When a Ga atom (bonded to 4 O; 3.76 Å from the defect) at an O vacancy (charge 0; the missing O was bonded to 3 In; nearest metals In at 1.9 Å, In at 2.0 Å, In at 2.1 Å, Zn at 2.9 Å and Ga at 3.4 Å) in melt-quenched amorphous InGaZnO4 (quench rate 3 K/ps) is calculated with LAK on r2SCAN geometries (remark: such values missed their lab check; a learned potential made the glass), the ⁷¹Ga quadrupolar coupling constant C_Q is -18.3 MHz.

When a Ga atom (bonded to 4 O; 3.42 Å from the defect) at interstitial H (charge -1; as H on metal; nearest metals Ga at 1.5 Å, Ga at 2.8 Å, Ga at 3.1 Å, Ga at 3.3 Å and In at 3.4 Å) in amorphous In-Ga mixed oxide with a molar In-to-Ga ratio of 1:5 is calculated with LAK on r2SCAN geometries (remark: such values missed their lab check; a learned potential made the glass; usually not the lowest form at this charge), the ⁷¹Ga quadrupolar coupling constant C_Q is -15.1 MHz.

When a Ga atom (bonded to 4 O at 1.79 to 1.87 Å) (the higher in coupling of 2 such) in amorphous phase of In-Ga-Zn-O with 2:1:2 cation stoichiometry (sample 4, generated by quenching, no defect introduced) is calculated with r2SCAN meta-GGA (remark: such values missed their lab check; a learned potential made the glass), the ⁷¹Ga quadrupolar coupling constant C_Q is -13.3 MHz and the EFG tensor asymmetry is 0.40.

We ran LAK on r2SCAN geometries on a Ga atom (bonded to 5 O at 1.88 to 2.04 Å) in amorphous In-Ga-Zn oxide (In:Ga:Zn = 3:2:1) (defect-free, quenched sample 2) (remark: such values missed their lab check; a learned potential made the glass) and found that its ⁷¹Ga quadrupolar coupling constant C_Q is -7.4 MHz.